Na2AgBi [No. 63] by r2SCAN (remark: without LO-TO splitting) => ω_max(Γ) 183 1/cm
BaAg2Pb2 [No. 139] by HSE06 (remark: without LO-TO splitting) => ω_max(Γ) 120 1/cm